Computed values

## kesterite Cu₂ZnGeTe₄
r2SCAN+rVV10 results
bulk modulus: 57 GPa

## Bi₆MoO₁₂ in R3̄
HSE06 results
formation energy: -1.3 eV/atom

## LiMgSb in F-43m, (210) surface
r²SCAN results
surface energy: 0.3 J/m2

## ordered CdSe₀.₅S₀.₅ in Pna2₁
r²SCAN results
net magnetic moment: 0.0 μB/atom

## Zr63Ni in Im-3m, no spin
r²SCAN results
density: 6.56 g/cm³
cohesive energy: 5.58 eV/atom
states at Fermi level: 1.45 per eV per atom

## Hf₃Se₂ in P6₃/mmc
r2SCAN+rVV10 results
formation energy: -1.1 eV/atom

## ScHf₃O in Pm3̄m
r²SCAN results
bulk modulus: 126 GPa

## CsSb2S4 in P-1
G₀W₀@r2SCAN (with r2SCAN's spin-orbit coupling added) results
calculated least direct gap by G0W0 with spin-orbit coupling: 2.52 eV
calculated excess of the least direct gap over the band gap by G0W0 with spin-orbit coupling: 0.40 eV